BeS (110) [F-43m] on an InP (110) [F-43m] substrate; r2SCAN+rVV10 with HSE06 band edges; valence offset (film less substrate) -1.06 eV; conduction offset (film less substrate) 1.64 eV